First-principles data

transition-state theory on optB88-vdW//r2SCAN+rVV10 (no better than guessing on published processes) predicts that the initial uptake of SiCl4 with no inhibitor on Si0.5Ge0.5(100)-(2×1) with two H per dimer, one on each atom, compared with amorphous SiO2 at 4.1 OH per nm² (precursor pressure of 10 Pa) (remark: r2SCAN+rVV10 missed its lab check on sticking probabilities; first steps on ideal surfaces, not a film's selectivity; one patch of a glass that a learned potential made; the limits are for a further step that takes 1 s or no time; the reference surface relaxed to a lower form; the slab has a lower form; this approach missed its lab check on selectivity) has a lower bound of the base-10 logarithm of the relative uptake rate on hydrogen-terminated SiGe versus SiO2 at 400 °C of -4.7, a lower bound of the base-10 logarithm of the relative uptake rate on hydrogen-terminated SiGe versus SiO2 at 500 °C of -4.0, a lower bound of the base-10 logarithm of the relative uptake rate on hydrogen-terminated SiGe versus SiO2 at 600 °C of -3.4, an upper limit at 400 °C of the common logarithm of the rate of uptake on SiGe with H termination normalised to that on SiO2 of -2.7, an upper limit at 500 °C of the common logarithm of the rate of uptake on SiGe with H termination normalised to that on SiO2 of -2.2 and an upper limit at 600 °C of the common logarithm of the rate of uptake on SiGe with H termination normalised to that on SiO2 of -1.9.